First-principles data

## Fe2 Sb1 Se1 (P-6m2, #187)
MACE-MPA-0 (machine-learned potential) results
bulk modulus B: 76 GPa

## B2TaNbO8 (Pmma), 2 + 2 superlattice
SevenNet-0 (machine-learned potential) results
bulk modulus B: 247 GPa

## As1 Ga1 In1 P1 (Pmm2, #25), superlattice with 1/1 periodicity
r2SCAN results
bulk modulus B: 70 GPa

## S2 Se1 Te1 Zn4 (Cm, #8), superlattice with 1/1 periodicity
Stillinger-Weber (force field) results
bulk modulus B: 86 GPa